{"formula": "dicobalt silicide", "sg": "Pnma, no. 62", "case": "random distribution of cobalt vacancies, 12.0 defects per 100 total sites or 18% of Co sites, initial moments parallel, no phonons, isotropic average, spin-up and spin-down conductivities summed", "xc": "PBEsol + Kubo-Greenwood", "remark": "may be somewhat high, as the method gives the perfect crystal a resistivity too; spin mixing could raise it; the host has few or slow carriers, so it may be off severalfold; any ferromagnetism of this host is weak, and may not be real; a cell changed shape, which a film might not allow", "ρ0 [μΩ cm]": 181, "residual resistivity per unit defect concentration [μΩ cm per % of sites]": 15}